Formula; Space group; System; Theory; Remark; Formation energy from the elements [eV per atom]
Sn5GeSe6; C2/m, monoclinic; -; BEEF-vdW; doubtful: it includes the strain energy of another functional's geometry; -0.39
IrCo2Pt; P4/nmm, tetragonal; -; MACE-MPA-0 (machine-learned potential); -; 0.03
Cs3Rb2CuBi2; R-3m, rhombohedral; -; PET-OMat-S (machine-learned potential); -; -0.29
Hf2PdGe2; P4/mbm; -; mBEEF; doubtful: it includes the strain energy of another functional's geometry; -0.75
Mn3Fe9CoNi2; Cm, monoclinic; -; r²SCAN; doubtful; 0.07
MnRhCl6; C2, monoclinic; nanosheet, 1L; r²SCAN+rVV10; -; -1.09
Sb6TeO12; R-3, rhombohedral; -; rev-vdW-DF2; -; -1.38
CdSiN2; I-42d, tetragonal; -; r²SCAN; -; -0.73
Zr3Ti3GaBi2; P-62m, hexagonal; -; rSCAN; -; -0.50
Sr2CdO3; P-3m1, trigonal; -; r²SCAN+rVV10; -; -2.45
SrPt3Ga4; P4/mmm, tetragonal; -; PBEsol; -; -0.72
HfIrCuAl; F-43m; -; LDA; doubtful: it includes the strain energy of another functional's geometry; -0.67
Ag3Cu; R-3m, rhombohedral; -; MACE-MPA-0 (machine-learned potential); -; 0.06
ThOsSi3; I4mm, tetragonal; -; PBEsol; -; -0.72
Ti6P2O; C2/m, monoclinic; -; PBEsol; -; -1.42
Sc4GeN3; P63/mmc; -; r²SCAN; -; -1.85